an O vacancy near the interface of orthorhombic HfO2(100) on amorphous SiO2, 2.1 Å into the amorphous SiO2 from interface 2, at a site bonded to 2 Si | HISS (remark: one site in one model; a metastable level in HSE06; the same calculation in HSE06 missed its lab check) | transition level above valence band of orthorhombic HfO2 (+1/0) 1.13 eV